When an O atom (bonded to 3 Ga; 2.90 Å from the defect) at an O vacancy (charge 0; the missing O was bonded to 3 Ga; nearest metals Ga at 1.4 Å, Ga at 1.7 Å, Ga at 2.5 Å, Ga at 3.3 Å and Ga at 3.4 Å) in amorphous Ga<sub>2</sub>O<sub>3</sub> is calculated with HSE06 on r2SCAN geometries (remark: such values missed their lab check; a learned potential made the glass), the ¹⁷O QCC (C_Q) is 5.69 MHz.